First-principles data

compound  space group  functional  result
Hf4NbC4  I4/m, No. 87  r²SCAN  calculated density 11.64 g/cc; E_compound − E_competing phases 70 meV/atom; cohesive energy per atom 7.83 eV/atom; N(EF) 0.46 per eV per atom
CuSi2P3  Cc, No. 9  r²SCAN+rVV10  calculated density 3.32 g/cc; E_compound − E_competing phases -103 meV/atom; cohesive energy per atom 4.34 eV/atom
Tl2Cu2HfS4  C2/m, No. 12  r²SCAN  calculated density 7.37 g/cc; E_compound − E_competing phases 5 meV/atom; cohesive energy per atom 4.24 eV/atom
Sc6FeAl2  Fm-3m, No. 225  r²SCAN  calculated density 3.27 g/cc; E_compound − E_competing phases 219 meV/atom; cohesive energy per atom 4.07 eV/atom; N(EF) 0.70 per eV per atom
Ba2Ag3Hg2  Cmcm, No. 63  r²SCAN  calculated density 8.23 g/cc; E_compound − E_competing phases 28 meV/atom; cohesive energy per atom 2.30 eV/atom; N(EF) 0.50 per eV per atom
BaAg2  Imma, No. 74  r²SCAN  calculated density 6.87 g/cc; E_compound − E_competing phases 8 meV/atom; cohesive energy per atom 2.87 eV/atom; N(EF) 0.32 per eV per atom
Heusler Ni2MnGe  -  r²SCAN  calculated density 8.48 g/cc; E_compound − E_competing phases 24 meV/atom; cohesive energy per atom 4.39 eV/atom; N(EF) 0.52 per eV per atom
La4Ni2InB6  Cmmm, No. 65  r²SCAN  calculated density 6.25 g/cc; E_compound − E_competing phases 298 meV/atom; cohesive energy per atom 5.22 eV/atom; N(EF) 0.51 per eV per atom
NaZr3Te6  P-3m1, No. 164  r²SCAN  calculated density 5.74 g/cc; E_compound − E_competing phases 10 meV/atom; cohesive energy per atom 4.27 eV/atom; N(EF) 0.35 per eV per atom
Na3AgO2  Ibam, No. 72  r²SCAN+rVV10  calculated density 4.06 g/cc; E_compound − E_competing phases -36 meV/atom; cohesive energy per atom 3.22 eV/atom
Rb2Te3O7  P-1, No. 2  r²SCAN  calculated density 4.74 g/cc; cohesive energy per atom 3.69 eV/atom
Ba2LaPt  P4/nmm  vdW-DF3-opt2  calculated density 5.90 g/cc; E_compound − E_competing phases 29 meV/atom; N(EF) 1.24 per eV per atom